DFT results

Crystal  Space group  Case  Theory  Remark  Result  experiment
monoclinic Gd$_8$Ta$_7$WO$_{32}$  C2  -  r2SCANh  -  r2SCANh band gap 1.78 eV  -
orthorhombic SrAl$_2$ThO$_6$  Cmcm  -  PBE0  -  calculated bandgap 6.53 eV  -
tetragonal Cu$_3$VO$_4$  I$\bar{4}$2m  -  r2SCAN+U  -  volume per atom 11.5 Å3/atom  -
cubic Cu$_2$P  Fm$\bar{3}$m  -  r2SCAN  -  volume per atom 13.5 Å3/atom  -
tetragonal La$_2$Pd$_2$O$_5$  P4$_2$/m  -  r2SCAN  -  density 7.48 g/cm^3; decomposition energy ΔE$_d$ (compound minus competing phases) -60 meV per atom; atomisation energy per atom 5.76 eV per atom  density 7.555 g/cm³ (powder, X-ray)
monoclinic CuNb$_7$S$_{16}$  P2/c  (001) slab  r2SCAN+rVV10  -  surface energy per unit area 0.22 J/m^2  -
GaCl3  P21/c  -  r2SCAN  -  DOS effective mass of electrons m$_{de}$ 0.69 mₑ; hole density-of-states effective mass 8.03 mₑ; minimum energy separation to the next conduction band for states near the CBM 0.24 eV; lightest principal electron mass 0.64 mₑ; maximum directional electron effective mass 0.79 mₑ; magnitude of the exchange splitting of the conduction band edge 0.00 eV  -
monoclinic MgZnGaBr$_7$  Cc  -  HSE06  -  calculated E$_g$^dir 4.01 eV; density 3.47 g/cm^3; decomposition energy ΔE$_d$ (compound minus competing phases) 38 meV per atom  -
trigonal Bi$_3$Te$_2$Se  P$\bar{3}$m1  -  r2SCAN+D4  -  magnetic moment 0.00 μB/atom  -
monoclinic La$_6$Nd$_4$Ir$_{23}$  C2/m  -  r2SCAN  4f moments left out  magnetic moment 0.00 μB/atom  -
orthorhombic Y2Mo3O12  Pbcn  -  r2SCAN  -  formation energy from the elements -2.72 eV per atom  -
V6Cu7Al  C2/m  (001) surface  RPBE  -  DFT-RPBE adsorption energy E$_{ad}$ of molecularly adsorbed CO$_2$ -0.17 eV  -